At the DFT-r2SCAN level, a (11$\bar{2}$0) slab of Pd$_{6}$SiSb$_{2}$ [P$\bar{6}$2m] shows a surface energy of 1.0 J/m2.
According to r2SCAN+rVV10, the (112) surface of In2Te [P4/nmm] has a surface energy of 0.3 J/m2.
According to DFT-r2SCAN, the (103) surface of Rb2Zn2As2Br [I4/mmm] has a surface energy of 0.4 J/m2.
At the DFT-r2SCAN level, a (10$\bar{1}$0) slab of Ni$_{2}$Ga$_{2}$Al [P$\bar{3}$m1] (no spin) shows a surface energy of 1.7 J/m2.
At the r2SCAN+rVV10 level, the (210) surface of CuTe3 [Im-3m] (remark: perhaps lowered by a distortion) shows a surface energy of 0.3 J/m2.
At the DFT-r2SCAN level, a (331) slab of Rh$_{2}$Si [Fm$\bar{3}$m] shows a surface energy of 2.0 J/m2.
According to r2SCAN+rVV10, the (110) surface of CuC2H6SeCl [P21/c] (remark: perhaps lowered by a distortion) has a surface energy of 0.2 J/m2.
At the r2SCAN+rVV10 level, a (10$\bar{1}$7) slab of AgNO$_{3}$ [R3c] (remark: may be polar) shows a surface energy of 0.5 J/m2.
At the DFT-r2SCAN level, the (111) surface of NbW3 [Pm-3n] shows a surface energy of 3.3 J/m2.
According to r2SCAN+U, a (011) slab of YNi$_{2}$ScO$_{7}$ [Imma] (no spin) (remark: may be polar) has a surface energy of 1.5 J/m2.
At the DFT-r2SCAN level, a (110) slab of B2 HfPt [Pm$\bar{3}$m] shows a surface energy of 1.5 J/m2.
At the r2SCAN+rVV10 level, the (101) surface of Ba2SnSbO6 [P4/mmm] shows a surface energy of 0.6 J/m2.
At the r2SCAN+rVV10 level, a (100) slab of Al$_{2}$CO [I$\bar{4}$2d] shows a surface energy of 2.4 J/m2.
At the DFT-r2SCAN level, a (100) slab of Ag$_{2}$Be$_{9}$S$_{10}$ [P$\bar{4}$m2] (remark: may be polar) shows a surface energy of 0.7 J/m2.
According to r2SCAN+U, the (121) TlFeO3 surface [Pnma] has a surface energy of 1.0 J/m2.
At the DFT-r2SCAN level, a (21$\bar{3}$1) slab of KAu$_{5}$ [P6/mmm] shows a surface energy of 0.8 J/m2.